First-principles data

Q: What does DFT (r2SCAN) give for monoclinic lithium manganese osmium oxide (LiMnOsO6) (C2)?
A: The shortest Mn–O distance is 1.87 angstrom, the shortest Os–O distance is 1.87 angstrom and the shortest Li–O distance is 2.09 angstrom.

Q: What does DFT (r2SCAN) give for trigonal yttrium rhodium silicide (Y2Rh12Si7) (P-3)?
A: The real dielectric function ε1(633 nm) is -2.7 and the imaginary permittivity ε″ at 633 nm is 24.

Task: estimate the r2SCAN+rVV10 result for monoclinic lead mercury chloride (PbHgCl4) (C2/c).
Answer: density of states effective mass for electrons 1.4 m_0, electron effective density of states (Nc) at 300 K 4.4e+19 cm⁻³, energy difference between the first and second conduction bands 0.68 eV, effective hole mass 1.4 m_0, mh* (DOS) 1.4 m_0 and effective density of states in the valence band at 300 K 4.1e+19 cm⁻³

Task: estimate the DFT (r2SCAN) result for Zr8Ni21 (P-1).
Answer: formation energy per atom -0.41 eV/atom